Computed values

## intermetallic FeCoPd4Ni5 (space group Cm)
r2SCAN results
mean distance from Co to its 12 nearest neighbours: 2.554 Å
mean distance from Fe to its 12 nearest neighbours: 2.557 Å

## intermetallic Co2Cu2Ni (space group C2/m)
r2SCAN results
mean distance from Co to its 12 nearest neighbours: 2.497 Å
mean distance from Cu to its 12 nearest neighbours: 2.506 Å